[optB88-vdW] Hf1 Mo4 Sc1 (No. 216): E_f = -0.10 eV atom⁻¹
[LDA] ordered Zr0.5Ti0.5V5 (No. 12) (remark: doubtful: it includes the strain energy of another functional's geometry): E_f = 0.12 eV atom⁻¹
[r²SCAN] BeCdSSe (Pmc21): E_f = -0.90 eV atom⁻¹
[PBEsol] Ag1 In1 Sb1 (No. 46): E_f = 0.02 eV atom⁻¹
[PBEsol] ordered Zn0.25Cd0.75SbP (No. 1): E_f = 0.00 eV atom⁻¹
[r²SCAN] B19 MoIr: E_f = -0.34 eV atom⁻¹
[PBEsol] MgCdZn4Se4STe (P1): E_f = -0.71 eV atom⁻¹
[r²SCAN] LiBa2CuBi2 (P-6m2): E_f = -0.85 eV atom⁻¹
[HSE06] Ti5MoC3N3 (P3m1): E_f = -1.24 eV atom⁻¹
[vdW-DF3-opt2] ordered In0.2Ga0.2Al0.6N (No. 160) (remark: doubtful: it includes the strain energy of another functional's geometry): E_f = -1.00 eV atom⁻¹
[optB88-vdW] Se2 V3 (No. 139) (remark: doubtful: it includes the strain energy of another functional's geometry): E_f = -0.52 eV atom⁻¹
[r2SCAN+SOC] RbNa2SbSeS3 (Cm): E_f = -1.00 eV atom⁻¹